First-principles data

PuPaBa2O6 (P21/c) | r2SCAN | spacing between the uppermost valence band and the next one of like spin 0.00 eV | energy offset to the valence-band maximum of the other spin channel 2.91 eV
CuNiS2O8 (P21/c) | r2SCAN+U | spacing between the uppermost valence band and the next one of like spin 0.11 eV
V2CaO4 (Fddd) | r2SCAN+U | spacing between the uppermost valence band and the next one of like spin 0.01 eV
MoRb2CsF6 (P21/c) | r2SCAN+U | spacing between the uppermost valence band and the next one of like spin 0.00 eV
UGaCsS4 (P21/m) | r2SCAN+rVV10 | spacing between the uppermost valence band and the next one of like spin 0.00 eV
CrMnMgS4 (C2/c) | r2SCAN | spacing between the uppermost valence band and the next one of like spin 0.73 eV
Cs2KCeCl6 (Fm-3m) | r2SCAN+U | spacing between the uppermost valence band and the next one of like spin 2.41 eV | energy offset to the valence-band maximum of the other spin channel 2.42 eV
NpLa2Li3S6 (C2/m) | r2SCAN | spacing between the uppermost valence band and the next one of like spin 0.00 eV
CsLiFe2Cl6 (P1) | r2SCAN+U+rVV10 | spacing between the uppermost valence band and the next one of like spin 0.03 eV
VAg2RbCl8 (P-1) | r2SCAN+rVV10 | spacing between the uppermost valence band and the next one of like spin 0.01 eV
UAcSr2O6 (P21/c) | r2SCAN+U | spacing between the uppermost valence band and the next one of like spin 0.00 eV | energy offset to the valence-band maximum of the other spin channel 1.25 eV
BaPuO4(OH)·H2O (P-1) | r2SCAN | spacing between the uppermost valence band and the next one of like spin 0.01 eV | energy offset to the valence-band maximum of the other spin channel 0.00 eV